HfS2 (P-3m1) with P on 5.56% of the S sites (1.7×10²¹ cm⁻³), layered bulk crystal, periodic neutral dopants, pristine r2SCAN+rVV10 cell, no SOC by TASK on r²SCAN+rVV10 geometries (remark: not checked against measurements) => VBM shift upon doping, with host-core alignment 0.405 eV, unfolded spectral weight of the valence band maximum 50 %, proportion of the VBM wavefunction residing on P 27 %, exchange splitting of the valence band maximum (minority minus majority spin) 0.333 eV, CBM energy of the doped crystal relative to the pristine CBM, after alignment at the host cores 0.059 eV, retained spectral weight at the conduction band minimum (CBM) 99 %
Sn-doped α-Ga2O3 (R-3c) with 6.25% of the Ga sites substituted (2.6×10²¹ cm⁻³), neutral dopants in a periodic supercell, undoped r2SCAN lattice parameters, without SOC by LAK on r²SCAN geometries (remark: not checked against measurements) => VBM shift upon doping, with host-core alignment -0.107 eV, unfolded spectral weight of the valence band maximum 97 %, proportion of the VBM wavefunction residing on Sn 0.3 %, CBM energy of the doped crystal relative to the pristine CBM, after alignment at the host cores -0.223 eV, retained spectral weight at the conduction band minimum (CBM) 98 %, Sn character of the CBM 7.8 %
Zr-doped GaAs (F-43m, 6.25% of Ga sites substituted, 1.4×10²¹ cm⁻³), neutral dopants in a periodic supercell, undoped r2SCAN lattice parameters, without SOC by LAK on r²SCAN geometries (remark: not checked against measurements) => VBM shift upon doping, with host-core alignment -0.205 eV, unfolded spectral weight of the valence band maximum 90 %, proportion of the VBM wavefunction residing on Zr 5.4 %, exchange splitting of the valence band maximum (minority minus majority spin) 0.016 eV, CBM energy of the doped crystal relative to the pristine CBM, after alignment at the host cores 0.115 eV, retained spectral weight at the conduction band minimum (CBM) 86 %
Na-doped ZnTe (F-43m, 6.25% of Zn sites substituted, 1.1×10²¹ cm⁻³), neutral dopant repeated periodically, cell clamped at the dopant-free r2SCAN+rVV10 lattice, SO coupling ignored by r2SCAN meta-GGA (remark: not checked against measurements) => VBM shift upon doping, with host-core alignment 0.106 eV, unfolded spectral weight of the valence band maximum 94 %, proportion of the VBM wavefunction residing on Na 0.1 %, CBM energy of the doped crystal relative to the pristine CBM, after alignment at the host cores 0.150 eV, retained spectral weight at the conduction band minimum (CBM) 88 %, Na character of the CBM 0.1 %
heavily bismuth-doped β-Ga2O3 (C2/m) with dopants occupying 4.17% of the gallium sites (1.6×10²¹ atoms/cm³), ordered array of neutral impurities, 6 nearest-neighbor O, pure host's r2SCAN lattice, local symmetry Cs, spin-orbit coupling neglected by LAK on r²SCAN geometries (remark: not checked against measurements) => VBM shift upon doping, with host-core alignment -0.015 eV, unfolded spectral weight of the valence band maximum 91 %, proportion of the VBM wavefunction residing on Bi 0.3 %
2H-WS2 (P63/mmc) substitutionally doped with osmium to 7.7×10²⁰ cm⁻³ (4.17% of the tungsten sites), bulk layered crystal, periodic neutral dopants, undoped r2SCAN+rVV10 lattice, site symmetry mm2, no SOC by TASK on r²SCAN+rVV10 geometries (remark: not checked against measurements) => VBM shift upon doping, with host-core alignment -0.119 eV, unfolded spectral weight of the valence band maximum 79 %, proportion of the VBM wavefunction residing on Os 8.4 %, CBM energy of the doped crystal relative to the pristine CBM, after alignment at the host cores 0.029 eV, retained spectral weight at the conduction band minimum (CBM) 73 %, Os character of the CBM 1.4 %
nitrogen-doped GaSb (F-43m) with a dopant concentration of 5.5×10²⁰ atoms/cm³ (3.12% of the antimony replaced), neutral dopant repeated periodically, cell clamped at the dopant-free r2SCAN+rVV10 lattice, SO coupling ignored by r2SCAN meta-GGA (remark: not checked against measurements; the doped cell is a semimetal) => VBM shift upon doping, with host-core alignment -0.054 eV, unfolded spectral weight of the valence band maximum 91 %, proportion of the VBM wavefunction residing on N 1.2 %
C2/m β-Ga2O3 with 1.67% Bi substitution on the Ga sublattice (6.3×10²⁰ dopants/cm³), neutral dopant in a periodic supercell, site coordinated by 6 O, undoped r2SCAN lattice parameters, without SOC by LAK on r²SCAN geometries (remark: not checked against measurements) => VBM shift upon doping, with host-core alignment -0.005 eV, unfolded spectral weight of the valence band maximum 97 %, proportion of the VBM wavefunction residing on Bi 0.1 %, CBM energy of the doped crystal relative to the pristine CBM, after alignment at the host cores 0.169 eV, retained spectral weight at the conduction band minimum (CBM) 87 %, Bi character of the CBM 2.1 %